According to GGA-PBEsol, ordered Hf0.5Ti0.5Se2 (Cmmm, no. 65) has a formation energy from the elements of -1.07 eV per atom.